Computed values

CaInAlSe4 (space group I-4), +2% biaxial strain in the (100) plane by DFT (LDA) (remark: doubtful) -> hole mass (harmonic mean over directions) 0.542 m_e